DFT results

wurtzite aluminum nitride (P6₃mc), B–Sc complex (B_{Al}–Sc_{Al}), charge -1, spin 1/2, about C1 symmetry, nucleus: B with 4 N at 1.55 to 1.72 Å, part of the defect, 3.14 Å from the atom with the most spin | r2SCAN on HSE06 geometries | ¹¹B nuclear quadrupole coupling eQV_zz/h -0.99 MHz | Voronoi atomic spin population ρ 0.030 electrons
(101)-oriented α-cristobalite SiO₂ with 4.9 single surface silanol groups per square nanometer, etch step (*NH)SiF2(CH3) + HF(g) + NH3(g) → *NH2 + NH3(g) + SiF3(CH3)(g) (HF breaking the last Si-N back bond, with NH3 as the proton's relay), in-plane cell area of 1.63 nm² | r2SCAN+rVV10 (remark: this method missed its lab check on barriers; a better way to the gas may need less; a lower path may exist; a proton is already shared or passed in the adsorbed state) | effective activation energy E_a,eff (largest rise from any state to any subsequent state, desorption included) 1.31 eV